Computed values

At the r2SCAN0 level, CdMg5S6 (C2/m, monoclinic) shows a computed band gap of 4.17 eV. At the r2SCAN level, ilmenite-type GeO3Zn (R-3, rhombohedral) (+2.4% biaxial strain in the (0001) plane) shows a volume of 10.2 Å³ per atom. According to MACE-MPA-0 (machine-learned potential), AgZnAsO4 (I-4) (+1.5% biaxial strain in the (001) plane) has an energy relative to the unstrained cell of 1.588 meV/atom and a mean in-plane stress, positive in tension of 1.068 GPa. According to r2SCAN+D3(BJ), AlB2Ga2P5 (Cm, monoclinic) has a formation energy of -0.37 eV per atom.